Calculated properties

## BaLaTi2O5 [P4/mmm], K substituting for Ba, 1 in 4
r2SCAN+D3(BJ)+SOC results
ΔE_sub: 1.10 eV

## La3NiSn [P63/mmc], Cd substituting for Sn, 1 in 6
BEEF-vdW results
ΔE_sub: 0.83 eV